bare TiN(100), reaction SiMe2(NMe2)2 → SiMe2(NMe2)* + NMe2* (SiMe2(NMe2)2 = bis(dimethylamino)dimethylsilane), 1.16 nm² cell by r²SCAN+rVV10 (remark: this method missed its lab check on barriers) -> ΔE‡ (from the adsorbed state) 0.98 eV, ΔETS (vs. separated reactants) -0.45 eV
amorphous Al2O3 with 7.2 OH groups/nm², F atom (in F2S; bonded to S; one of 2 alike) of reacted SF4 (split into F2OS (with O from the slab, with no bond to the surface), HF (with H from the slab, with no bond to the surface) and F (on Al)), adsorbed at an areal density of 0.90/nm² by PBEsol ΔSCF on r²SCAN+rVV10 geometries (remark: not checked against measurements; one small patch, and a learned potential made the glass; the surface is metastable, as it has a lower form; other products may be lower) -> ΔBE(F 1s) relative to the site-averaged value for F bonded to S in gas-phase SF4 -1.92 eV
Ir_W in a-W39Si23N38, arithmetic mean over sites by PBEsol on r²SCAN geometries (remark: not checked against measurements; a learned potential made the glass) -> substitutional energy with respect to bulk iridium and bulk tungsten -0.04 eV
amorphous In-Ga-Zn oxide (In:Ga:Zn = 2:1:2), Zn atom (bonded to 4 O; 3.69 Å from the defect) at an O vacancy holding one H (charge +1; as H on metal; the missing O was bonded to 2 Ga and 1 Zn; nearest metals Ga at 1.8 Å, Zn at 2.1 Å, Ga at 2.3 Å, Zn at 2.9 Å and In at 3.2 Å) by LAK on r²SCAN geometries (remark: such values missed their lab check; a learned potential made the glass) -> ⁶⁷Zn quadrupole coupling C_Q (eQV_zz/h) -21.2 MHz
alpha-cristobalite SiO2(101) with 4.9 surface hydroxyls per nm² present as single silanols, reaction O-H* + MoCl5 → O-MoCl4* + HCl, 1.63 nm² surface unit cell, gas-phase pressure of 10 Pa by transition-state theory on HSE06-D3(BJ)//r²SCAN+rVV10 (remark: r2SCAN+rVV10 missed its lab check on sticking probabilities; a higher saddle may lie on the way) -> log10 of the reverse rate constant in s⁻¹ at 250 °C 12.6, log10 of the reaction probability per impingement at T = 250 °C 0.0
Al-terminated C2/m CuAl(001) roughened by 0.5 monolayer of its own atoms on random lattice sites, mean of 2 samples, cut with its top layer 0.22 Å above the next (Al) layer, termination variant 1, 146 Å² surface cell, cell with β = 125° by PBEsol + Boltzmann transport (remark: the same calculation in r2SCAN missed its lab check on pure metals; the bare face reconstructs in this cell) -> diffuse scattering fraction 1 - p (0 for specular scattering) 0.863, ⟨Δρ·d⟩ per surface, average over current directions, thick film 20.02 μΩ cm nm, thickness-normalised excess resistivity Δρ·d for one surface of a thick film, current in the [010] direction 15.98 μΩ cm nm, thickness-normalised excess resistivity Δρ·d for one surface of a thick film, current in the [100] direction 24.06 μΩ cm nm
the reaction Al(N(CH3)2)Br* → AlBr* + N(CH3)2* on Al/Sc-terminated Al3Sc(111) by rev-vdW-DF2 (remark: this method puts whole depositions too far uphill) -> surface reaction energy ΔE, each adsorbate in its own cell 0.36 eV
zinc-blende ZnS in F-43m, H migration by the interstitial mechanism, path: the lowest for long-range travel, charge +1 by r2SCAN meta-GGA (remark: not checked against measurements) -> Em(ΔV/V0 = -1.5%, hydrostatic strain) 0.581 eV, Em(ΔV/V0 = +1.5%, hydrostatic strain) 0.663 eV, minimum hopping barrier among orientations at ε_biaxial = +2% in the (001) plane 0.636 eV, Em under [110] uniaxial stress at -1% strain (most favourable orientation) 0.570 eV, Em under [110] uniaxial stress at +1% strain (most favourable orientation) 0.636 eV
bare amorphous InGaZnO4, surface Zn atom (bonded to 3 O, and to N of the adsorbate; 1.5 Å below the adsorbate-free surface's top heavy atom) beside intact adsorbed SiMe3(NMe2), coverage 0.86 per nm² by HSE06 ΔSCF on r²SCAN+rVV10 geometries (remark: its lab check passed, but had no case like this; one small patch, and a learned potential made the glass; its calibration, in a metal, may not carry over) -> Zn 2p3/2 core-electron binding energy (CEBE) from the adsorbate-free substrate's vacuum level on a scale anchored to one measured line 1027.48 eV
Mo in place of one Ta atom 4.2 Å below the Si-terminated TaSi2(10-12) surface by RPBE on rescaled rev-vdW-DF2 geometries (remark: the same calculation in rev-vdW-DF2 missed its lab check on pure metals) -> Mo_Ta defect formation energy with chemical potentials from solid Mo and solid Ta 0.15 eV
alpha-silicon nitride, Na_Si, 6c Wyckoff site, 4 N neighbors, mean distance 1.74 Å by r²SCAN with HSE06 band edges (remark: the host's gap may be too narrow) -> acceptor ionization energy (0/-1) 1.36 eV, transition level ε(0/-1) measured down from the CBM 4.77 eV, transition level ε(-1/-2) measured from the VBM 3.11 eV, transition level ε(-1/-2) measured down from the CBM 3.02 eV
gas-phase reaction Al(CH3)3 + SiF(OSiH3)3 → Al(CH3)2F + Si(CH3)(OSiH3)3, second reactant: a molecular model of a fluoride; surface modeled: silica by transition-state theory with Eckart tunneling on ωB97M-V//ωB97X-D3(BJ) (remark: not checked against measurements) -> log10 of the high-pressure-limit rate constant (cm³ molecule⁻¹ s⁻¹) at 100 °C -22.5, log10 of the high-pressure-limit rate constant (cm³ molecule⁻¹ s⁻¹) at 200 °C -21.1, log10 of the high-pressure-limit rate constant (cm³ molecule⁻¹ s⁻¹) at 300 °C -20.2, log10 of the high-pressure-limit rate constant (cm³ molecule⁻¹ s⁻¹) at 400 °C -19.4